First-principles data

compound & symmetry & system & functional & remark & result \\
\hline
cubic InP & F$\bar{4}$3m, cubic & indium-site rhodium, overall spin moment 1 μB when the defect charge is +1, 2 μB when it is 0 & HISS + one-dimensional multiphonon theory with HSE06 coupling & the spin is unsure; from an extrapolated curve; such values missed their lab check badly, and real capture can be far faster & direct multiphonon hole capture cross-section at 300 K, charge state 0 8.1e-16 cm² \\
CH$_{3}$CHCH on Si-precovered (16.1 nm⁻²), Si-terminated CoSi$_{2}$(111) & - & lateral cell area: 1.12 nm² & rev-vdW-DF2 & this method missed its lab check on clean surfaces & ΔE$_{form}$ (ref. CH$_{4}$(g) and H$_{2}$(g)) 2.32 eV; adsorption energy penalty vs. the clean surface (positive = weaker binding) 0.12 eV \\
a shorted capacitor of polar (Pca21) Hf0.5Zr0.5O2 (001) between Ti-ended TiN(111) electrodes & - & 8 cation planes thick, ordered alloy, rock-salt TiN strained to fit the film, abrupt single-domain model, polarization counted from cubic fluorite, with Ta in place of all the outermost cations and 1/2 O added for each outermost cation at its top interface, polarized away from the top interface, planes counted from the interface that the polarization points away from & r2SCAN+rVV10 & not checked against measurements; the film became distorted at an interface & out-of-plane polar offset Δz(cation–anion) at cation plane 7 0.16 Å \\
the gas-phase dissociative ionization e⁻ + Cr(CO)5(NCMe) → Cr(CO)4(NCMe)⁺ + CO + 2 e⁻ & - & NCMe: acetonitrile & PBE0-D3(BJ)//ωB97X-D3(BJ) & not checked against measurements; the double hybrid and the other functionals disagree; a ground state's spin is unsure & E$_{th}$ (thermochemical, 0 K) 8.35 eV \\
VSi2 & P6222 & S trapped at a vacancy of V, S next to 6 Si and 1 V, including the vacancy's formation, S taken from S2 gas, removed V referred to the pure element & PBEsol on rescaled r2SCAN geometries & not checked against measurements & solution energy E$_{sol}$ excluding zero-point energy 3.67 eV; impurity solution energy after r2SCAN zero-point correction 3.70 eV \\
Si1 Ti1 & Pnma, orthorhombic & suspended (010)-oriented film, 1.45 nm in thickness,, 8-layer slab & PBEsol on rescaled r2SCAN geometries & not checked against measurements & energy ΔE above the bulk crystalline phase (T = 0 K) 0.274 eV per atom; energy relative to bulk, normalised to the nominal surface area (T = 0 K) 2.19 J m-2 \\
PtSSe(S-Pt-Se)/PtSe$_{2}$ in AbC BcA stacking, PtSSe on top and its atoms listed from the bottom & - & atomic planes listed from the bottom, A/B/C for anions, layers strained to share one in-plane unit cell & rev-vdW-DF2 & not checked against measurements & theoretical bandgap 0.65 eV \\
amorphous mixed oxide of indium, gallium and zinc in the atomic proportions 2:1:2 & - & O atom (bonded to 1 In, 1 Ga and 2 Zn; 3.11 Å from the defect) at an O vacancy (charge +2; the missing O was bonded to 2 In and 1 Ga; nearest metals Ga at 2.0 Å, In at 2.2 Å, In at 2.5 Å, Ga at 3.3 Å and Zn at 3.6 Å) & r2SCAN & such values missed their lab check; a learned potential made the glass; includes a lasting rearrangement of the glass & C_Q(¹⁷O) 2.11 MHz; EFG tensor asymmetry 0.80 \\
monoclinic ZrO$_{2}$ & - & zirconium-site magnesium, overall spin moment 2 μB when the defect charge is +2, 1 μB when it is +1 & HISS + one-dimensional multiphonon theory with HSE06 coupling & the same atoms are lower as another defect; the carrier changes its orbital on the way; the host also self-traps holes; from an extrapolated curve; such values missed their lab check badly, and real capture can be far faster & direct multiphonon hole capture cross-section at 300 K, charge state +1 4.1e-17 cm² \\
Mo & Im$\bar{3}$m, cubic & Ti-Cl complex formed by replacing two Mo atoms with one Ti and one Cl, separated by 2.40 Å in a supercell with 108 lattice sites, nominal site-to-site distance 2.73 Å, 1 host atom adjacent to both & RPBE on rescaled r2SCAN geometries & the same calculation in r2SCAN missed its lab check on indium's pairs in Cu and Ag & binding energy (positive for attraction) 0.117 eV \\
rutile TiO$_{2}$ & P4$_{2}$/mnm, tetragonal & oxygen-site fluorine neighboring oxygen-site fluorine, charge 0, spin 1, about C2 symmetry, nucleus: Ti with 6 O at 1.91 to 2.00 Å, 3.56 Å from the atom with the most spin, mean of 2 alike & PBEsol on HSE06 geometries & - & Voronoi atomic spin population ρ 0.028 electrons \\
monoclinic HfO$_{2}$ & - & oxygen-site nitrogen neighboring oxygen-site nitrogen, O sites: CN = 3 to Hf, d$_{avg}$ = 2.08 Å, and CN = 3 to Hf, d$_{avg}$ = 2.08 Å, M = 2 μB (q = +2), 1 μB (q = +1) & r2SCAN & the spin is unsure; this method missed its lab check & (+2/+1) CTL above the VBM 1.79 eV; (+2/+1) CTL below the CBM 2.79 eV \\
reaction Ru(CH2CHCHCH2)(PhEt)* → Ru(cyclo[C(CH2CH2)CHCHCHCHCH])(CH2CHCHCH2)* + H* on Ru(10-15) precovered with 5.9 NH per nm² & - & 1.69 nm² cell, PhEt: ethylbenzene & r2SCAN+rVV10//rev-vdW-DF2 & the same calculation in rev-vdW-DF2 missed its lab check on clean surfaces' barriers; the barrier may be far too high, as the path may not begin at the reactant's lowest pose; the layer rearranges into a higher form than its reference, and a lower one may exist; the search may have missed a lower arrangement of the layer & transition-state level on the energy profile, with the gas-phase reactant as zero -2.33 eV \\
the reaction SiH2Cl2* → SiH2Cl* + Cl* on Si-terminated Mo3Si(110) precovered with 17.7 Mo per nm² & - & 1.35 nm² cell & optB88-vdW//rev-vdW-DF2 & the same calculation in rev-vdW-DF2 missed its lab check on clean surfaces' barriers; an adsorbed state may be short-lived; it may split as it lands; a reactant or product has no intact minimum; further bonds break past the saddle & E$_{TS}$ − E$_{IS}$, with the adsorbed reactant as initial state 0.04 eV \\
interstitial B in the subsurface of Al-terminated Al$_{3}$Ti(110) & - & energetically most favourable site 2.15–5 Å into the slab, at 1.4 B atoms per square nanometre & RPBE on rescaled rev-vdW-DF2 geometries & the same calculation in rev-vdW-DF2 missed its lab check on pure metals & E$_{abs}$ = E(host + B) − E(host) − [E(BH$_{3}$, gas) − 3/2 E(H$_{2}$, gas)] 0.07 eV; energy relative to adsorbed B -0.44 eV \\
reaction Al(C$_{2}$H$_{5}$)$_{3}$* → Al(C$_{2}$H$_{5}$)$_{2}$* + C$_{2}$H$_{5}$* on Al/Ni-terminated NiAl(110) precovered with 2.4 acac per nm² & - & 1.64 nm² cell, acac: acetylacetonate & harmonic transition-state theory on optB88-vdW//rev-vdW-DF2 & the same calculation in rev-vdW-DF2 missed its lab check on clean surfaces' barriers; may be too fast, as any rise to the separated fragments isn't counted & log10 k$_{fwd}$ (s⁻¹) at 200 °C 3.3; log10 k$_{fwd}$ (s⁻¹) at 300 °C 4.8; log10 k$_{fwd}$ (s⁻¹) at 400 °C 5.8; log10(s$_{r}$) at 300 °C, with s$_{r}$ the reactive sticking coefficient without blocking by the layer -8.3 \\